First-principles data

elementary step Si3H8* → SiH3SiH2* + SiH3* on the Ni/Si termination of NiSi(111) in the presence of 2.6 preadsorbed Si atoms/nm², simulation cell of 1.16 nm² in the surface plane by harmonic transition-state theory on r2SCAN+rVV10//rev-vdW-DF2 (remark: the same calculation in rev-vdW-DF2 missed its lab check on clean surfaces' barriers; DFT didn't follow the whole path) -> log10 of the forward rate coefficient in s⁻¹ at 200 °C 5.4, log10 of the forward rate coefficient in s⁻¹ at 300 °C 6.3, log10 of the forward rate coefficient in s⁻¹ at 400 °C 7.0, common logarithm of the rate constant of the back reaction in s⁻¹ per site, at 300 °C and unit coverages -3.4, reactive sticking coefficient at 300 °C (log10) -6.0
SiH2F2* → SiHF2* + H* on the Si-terminated tetragonal MoSi2(112) surface by harmonic transition-state theory on r2SCAN+rVV10//rev-vdW-DF2 (remark: the same calculation in rev-vdW-DF2 missed its lab check on barriers; the barrier may be too low, as DFT didn't follow the whole path) -> log10 of the forward rate coefficient in s⁻¹ at 200 °C 8.3, log10 of the forward rate coefficient in s⁻¹ at 300 °C 8.8, log10 of the forward rate coefficient in s⁻¹ at 400 °C 9.2, common logarithm of the rate constant of the back reaction in s⁻¹ per site, at 300 °C and unit coverages -0.6, reactive sticking coefficient at 300 °C (log10) -4.2
the reaction W(CO)3* → W(CO)2* + CO* on Si-terminated tetragonal WSi2(112) by harmonic transition-state theory on RPBE//rev-vdW-DF2 -> log10 of the forward rate coefficient in s⁻¹ at 200 °C 3.6, log10 of the forward rate coefficient in s⁻¹ at 300 °C 5.2, log10 of the forward rate coefficient in s⁻¹ at 400 °C 6.3, common logarithm of the rate constant of the back reaction in s⁻¹ per site, at 300 °C and unit coverages 9.1
Ta(HCl)NCl2* dissociation into TaNCl2* + HCl* on the nitrogen-terminated (10-11) surface of ε-TaN by harmonic transition-state theory on r2SCAN+rVV10//rev-vdW-DF2 (remark: the same calculation in rev-vdW-DF2 missed its lab check on barriers; freeing the products takes more than this barrier; no saddle was found on the path; a reactant or product has no intact minimum) -> log10 of the forward rate coefficient in s⁻¹ at 200 °C 12.9, log10 of the forward rate coefficient in s⁻¹ at 300 °C 13.0, log10 of the forward rate coefficient in s⁻¹ at 400 °C 13.1
reaction Ir(CH3C(O)CC(CH3)O)(acac)2* → Ir(acac)2* + CH3C(O)CC(CH3)O* on Ir(211), acac: acetylacetonate by harmonic transition-state theory on RPBE//rev-vdW-DF2 (remark: the barrier may be too low, as DFT didn't follow the whole path) -> log10 of the forward rate coefficient in s⁻¹ at 200 °C 10.1, log10 of the forward rate coefficient in s⁻¹ at 300 °C 10.6, log10 of the forward rate coefficient in s⁻¹ at 400 °C 11.0, common logarithm of the rate constant of the back reaction in s⁻¹ per site, at 300 °C and unit coverages -13.4
CH3C(C)C(CH2)CH3* dissociation to CH3C(C)C(CH)CH3* + H* over the Ru/Si-terminated CsCl-type RuSi(110) slab by harmonic transition-state theory on r2SCAN+rVV10//rev-vdW-DF2 (remark: the same calculation in rev-vdW-DF2 missed its lab check on barriers) -> log10 of the forward rate coefficient in s⁻¹ at 200 °C 7.0, log10 of the forward rate coefficient in s⁻¹ at 300 °C 8.1, log10 of the forward rate coefficient in s⁻¹ at 400 °C 8.9, common logarithm of the rate constant of the back reaction in s⁻¹ per site, at 300 °C and unit coverages 8.3
the reaction SiI3* → SiI2* + I* on Si-terminated IrSi(011) (axes b < a < c) by harmonic transition-state theory on r2SCAN+rVV10//rev-vdW-DF2 (remark: the same calculation in rev-vdW-DF2 missed its lab check on barriers; the saddle has no imaginary mode on a rigid slab) -> log10 of the forward rate coefficient in s⁻¹ at 200 °C 12.2, log10 of the forward rate coefficient in s⁻¹ at 300 °C 12.2, log10 of the forward rate coefficient in s⁻¹ at 400 °C 12.2, common logarithm of the rate constant of the back reaction in s⁻¹ per site, at 300 °C and unit coverages 5.0
CH3NH* → CH3N* + H* on Ru(0001) by harmonic transition-state theory on optB88-vdW//rev-vdW-DF2 (remark: the same calculation in rev-vdW-DF2 missed its lab check on barriers) -> log10 of the forward rate coefficient in s⁻¹ at 200 °C 7.4, log10 of the forward rate coefficient in s⁻¹ at 300 °C 8.4, log10 of the forward rate coefficient in s⁻¹ at 400 °C 9.1, common logarithm of the rate constant of the back reaction in s⁻¹ per site, at 300 °C and unit coverages 0.2